First-principles data

Calculations on monoclinic Cr1 Nb2 Se4 (C2/m, #12) with DFT-r2SCAN yield a field gradient Vzz (Cr) of -4.28 ×10²¹ V/m², a field gradient's asymmetry (Cr) of 0.39, a quadrupole coupling size (Cr) of 15.5 MHz, a highest NQR line (Cr) of 7.96 MHz, a field gradient Vzz (Nb) of -2.66 ×10²¹ V/m² and a field gradient's asymmetry (Nb) of 0.12.